Simulation summary

## EuNiN in #131
r²SCAN results
dNN(Ni–N): 1.80 Å
dNN(Eu–N): 2.54 Å